Simulation summary

Formula  System  Theory  Remark  Binding energy (positive if bound) relative to interstitial F 7.1 Å into the 4H-SiC (Fermi level at the VBM of 4H-SiC) [eV]  Binding energy (positive if bound) relative to interstitial F 7.1 Å into the 4H-SiC (Fermi level at mid-gap of 4H-SiC) [eV]  Binding energy (positive if bound) relative to interstitial F 7.1 Å into the 4H-SiC (Fermi level at the CBM of 4H-SiC) [eV]
undercoordinated C site (three Si neighbors, one dangling bond) to which F has been added near the boundary between SiO2 and the polar planes of 4H-SiC (model 3)  interface 2 (SiO2 on the carbon face, (000-1), of 4H-SiC), 0.9 Å into the 4H-SiC  DFT-HSE06  one site in one model; the site was built around H, so may be tight; a lower structure may be missing; not checked against measurements  4.10  4.51  1.62